{"formula": "PbCdTe2", "sg": "R-3m", "case": "(11-20)-oriented surface, d_slab = 6.6 Å", "xc": "DFT-LDA", "remark": "doubtful: it includes the strain energy of another functional's geometry", "surface energy [J/m2]": 0.53}
{"formula": "NbWMo", "sg": "P3m1", "case": "neutral V_Mo center, 27-site supercell, all Δμ = 0 relative to the elemental phases", "xc": "r2SCAN+D3(BJ)-ATM", "remark": "doubtful: it includes the strain energy of another functional's geometry", "formation enthalpy [eV]": 4.44}